{"compound": "BaMg2P2O8", "space_group": "P-3", "method": "mBJ", "computed E_g^dir [eV]": 8.085}
{"compound": "ZrIn3", "space_group": "I4/mmm", "system": "-1.2% biaxial strain in the (001) plane", "method": "r2SCAN", "strain along the (001) plane normal [%]": 0.701}
{"compound": "inverse perovskite Sc3InN", "system": "-1% [111] uniaxial strain", "method": "LDA", "lowest Γ-point phonon frequency excluding acoustic modes (imaginary reported as negative) [1/cm]": 155.0}
{"compound": "Mg3La2", "space_group": "C2/m, #12", "method": "PET-MAD-S 1.6 (machine-learned potential)", "remark": "doubtful: the cells may differ in a second way, such as a distortion that only some of them made, so their differences needn't come from the stated change", "average volume per atom [A^3/atom]": 28.4}
{"compound": "LaAuZnGa2", "space_group": "I-4m2, #119", "method": "PBEsol", "formation enthalpy [eV atom⁻¹]": -0.63}
{"compound": "AgNO3", "space_group": "R3c, #161", "method": "HSE12s", "computed E_g^dir [eV]": 3.596}
{"compound": "RbBiCl3F", "space_group": "Cm, #8", "method": "SCAN0", "computed E_g^dir [eV]": 5.374}
{"compound": "L21 TiMn2Si", "method": "BLYP", "density of states within about 0.2 eV of the Fermi energy [states/eV per atom]": 0.723, "average v_F [10⁵ m/s]": 2.397, "degree of spin polarisation around E_F [%]": -92.07, "highest spin moment of any atom [μ_B]": 1.186}
{"compound": "Ag2CdSnSe2Te2", "space_group": "Fmm2, #42", "method": "PBEsol+D3(BJ)", "remark": "doubtful: it includes the strain energy of another functional's geometry", "formation enthalpy [eV atom⁻¹]": -0.10}
{"compound": "Mg2HgZn2O5", "space_group": "R3m, #160", "system": "pressurized to 6 GPa", "method": "CHGNet 0.3.0+D3(BJ) (machine-learned potential)", "average volume per atom [A^3/atom]": 12.5}
{"compound": "Y2TiNbGe2", "space_group": "P-4m2, #115", "method": "HSE06", "density of states within about 0.2 eV of the Fermi energy [states/eV per atom]": 0.382, "degree of spin polarisation around E_F [%]": 51.89, "highest spin moment of any atom [μ_B]": 0.397}
{"compound": "IrO3", "space_group": "P6322, #182", "method": "MACE-MPA-0 (machine-learned potential)", "average volume per atom [A^3/atom]": 11.0}
{"compound": "La3AuGa2", "space_group": "P4/mmm, #123", "system": "under biaxial strain of -2.25% in the (001) plane, other dimensions fixed", "method": "HSE06", "remark": "without LO-TO splitting", "maximum zone-center phonon frequency (no LO-TO splitting) [1/cm]": 139}
{"compound": "CoAl3", "space_group": "P63/mmc, #194", "method": "MS-B86bl", "computed bandgap [eV]": 0.00}
{"compound": "MgTi2Cu3", "space_group": "P4/mmm, #123", "system": "at the lattice parameters of MgTi2Pd3", "method": "r2SCAN+D3(BJ)", "density of states within about 0.2 eV of the Fermi energy [states/eV per atom]": 0.721, "degree of spin polarisation around E_F [%]": 13.35, "highest spin moment of any atom [μ_B]": 0.767}
{"compound": "In3AuSb4", "space_group": "I-42m, #121", "method": "vdW-DF", "lowest Γ-point phonon frequency excluding acoustic modes (imaginary reported as negative) [1/cm]": 32.23}